WC gives SnNi3 (10-10) (#194) (9.1 Å thick film) a density of states within about 0.2 eV of the Fermi level of 1.066 states/eV per atom.